Simulation summary

[PET-OMat-S (machine-learned potential)] Fe₃Co₂Ni [P4/mmm], (001) plane strained biaxially by -1.5%: energy relative to the unstrained structure = 1.116 meV per atom, average in-plane stress (σxx + σyy)/2 (tensile > 0) = -0.832 GPa
[PET-OMat-S (machine-learned potential)] YInGaAs3 [C2/m] (remark: without LO-TO splitting): highest-frequency Γ mode without LO–TO splitting = 199 cm^-1
[SevenNet-0 (machine-learned potential)] HfTaMoSi₆ [P2], (100) plane strained biaxially by +2.4%: energy relative to the unstrained structure = 12.49 meV per atom, average in-plane stress (σxx + σyy)/2 (tensile > 0) = 5.447 GPa
[GGA-PBEsol] NiO [R-3m], +3.6% [1-100]/[0001] shear strain: mean distance to the closest neighbouring atom = 2.043 Å, shortest bond length from O to its first coordination sphere = 2.043 Å, distance from oxygen to the furthest atom in its first coordination sphere = 2.095 Å
[CHGNet 0.3.0 (machine-learned potential)] GeSiO4 [I41md], -0.5% biaxial strain in the (001) plane: V/N = 9 Å3/atom
[rigid-ion Morse (force field)] ordered Mg₀.₅Zn₀.₅O [C2/m]: V/N = 9 Å3/atom
[MACE-MPA-0 (machine-learned potential)] Cu₄Mg₄AsP₃ [P-43m]: formation energy = -0.3 eV per atom
[PET-OMat-S (machine-learned potential)] VIrSi [P-62m] (remark: without LO-TO splitting): highest-frequency Γ mode without LO–TO splitting = 434 cm^-1